Simulation summary

According to r2SCAN, Si substituting for Rh at the Σ3 (111)[1-10] symmetric tilt grain boundary in RhAl with the CsCl structure (one solute atom per 0.61 nm²) (remark: not checked against measurements; the solute relaxes over 1 Å off that site) has a minimum segregation energy over all sites, relative to a substitutional site in bulk RhAl (negative if bound) of -2.27 eV.